Simulation summary

At the r²SCAN level, InGeO2 in R-3m shows a rigidity modulus of 52 GPa and an E of 137 GPa.

At the HSE06 level, Sb2Te2S in Pnma shows a computed direct band gap of 0.87 eV.

At the r2SCAN+rVV10 level, monoclinic CoV2O6 shows a formation energy per atom of -2.3 eV/atom.

At the r²SCAN level, AgO in P42/nbc shows a total magnetic moment per atom of 0.0 Bohr magnetons per atom.

At the r²SCAN level, the (100) surface of ScZr2Si2 in P4/mbm shows a vacuum work function of 3.5 eV.

When TiO2 (I41/amd) is measured, the density is 3.9 g/cm³ (anatase, specific gravity) and the cohesive energy is 6.5625 eV per atom (anatase, 0 K). According to r²SCAN, anatase TiO2 has a density ρ of 3.88 g/cm3, a decomposition energy ΔE_d (compound minus competing phases) of -151 meV atom⁻¹ and an E_coh of 6.78 eV/atom.

At the r²SCAN level, a (1 1 -1) slab of Rb2MoO4 in C2/m shows a surface energy σ of 0.2 J/m2.

According to r²SCAN, Cd31CrO16Te16 in C2 has a volume per atom of 24 Å^3/atom.

At the HSE06 with spin-orbit coupling where it matters, at 300 K level, Tl2CdSnTe4 in I-42m shows a valence-band DOS effective mass m_d* from HSE06 of 0.61 mₑ.

According to RPBE, a (1 0 3) slab of LaPd2As2 in I4/mmm has a hydrogen adsorption energy calculated with the RPBE functional of 0.27 eV, an oxygen adsorption energy calculated with the RPBE functional of -0.38 eV and a difference in energy of adsorption (H minus O) at the GGA-RPBE level of 0.66 eV.

At the r²SCAN level, TaMn3Ni12 in P4/mmm shows a formation energy per atom of -0.2 eV/atom.

At the r2SCAN+rVV10 level, a (2 0 -1) slab of SbAs3Te6 in P21/m shows a surface energy σ of 0.3 J/m2.